First-principles data

r2SCAN predicts that orthorhombic TaVC (Pnma, no. 62) has a density ρ of 10.94 g cm⁻³, a signed distance to the hull of all other phases (positive above) of 45 meV atom⁻¹, an energy of cohesion of 7.34 eV atom⁻¹ and a D(E<sub>F</sub>) of 0.28 per eV per atom.
G0W0 from r2SCAN (with r2SCAN's spin-orbit coupling added) predicts that triclinic Be<sub>3</sub>Ga<sub>8</sub>GeSi<sub>2</sub>B<sub>2</sub>As<sub>16</sub> (P1, no. 1) has a smallest direct bandgap in single-shot GW (G₀W₀) with spin–orbit effects of 1.47 eV and a computed difference between the direct and fundamental band gaps (G0W0+SOC) of 0.00 eV.